- ZrPt4HgAu3 (Fmm2): WC near-Fermi-level density of states (DOS, window half-width ≈ 0.4 eV) 0.377 states/eV per atom